Computed values

a-In-Zn-O (cation ratio In:Zn = 1:1), In atom (bonded to 6 O at 2.12 to 2.30 Å), defect-free, quenched sample 6 | HSE06 on r2SCAN geometries (remark: such values missed their lab check, which had only other elements; a learned potential made the glass) | ¹¹⁵In NMR quadrupolar coupling parameter C_Q -173 MHz
amorphous Ga-Zn oxide (Ga:Zn = 1:5), O atom (of a hydroxyl; neighbours Zn at 2.01 Å (which has 4 O), Zn at 2.05 Å (4 O), Zn at 2.16 Å (4 O); H at 1.002 Å; 1.0 Å from the defect) at interstitial H (charge +1; as a hydroxyl; nearest metals Zn at 2.3 Å, Zn at 2.3 Å, Zn at 2.4 Å, Zn at 2.6 Å and Zn at 2.9 Å) | HSE06 on r2SCAN geometries (remark: such values missed their lab check; a learned potential made the glass) | ¹⁷O quadrupolar coupling constant C_Q -3.98 MHz | asymmetry parameter of the nuclear quadrupole interaction 0.37
NiSi in Pnma, randomly placed Nb atoms on Ni sites, 3.1 per 100 lattice sites, or 6% of the Ni sites, atoms at rest, averaged over directions | r2SCAN + Kubo-Greenwood on PBEsol geometries | electrical resistivity in the T → 0 limit 95.9 μΩ cm | residual resistivity per unit defect concentration 31 μΩ cm per % of sites
N-on-O substitutional defect near the amorphous Al2O3/amorphous InGaZn4O7 heterointerface, 0.0 Å into the amorphous Al2O3 from interface 1, at a site bonded to 2 Al + 2 Zn | DFT-HSE06 (remark: one site in one model; a lower electronic state wasn't relaxed; includes a wider rearrangement of the stack; not converged with the cell's size; this method missed its lab check) | spacing of the (q/q−1) and (q+1/q) charge transition levels, U_eff = ε(q/q−1) − ε(q+1/q), at q = +2 0.94 eV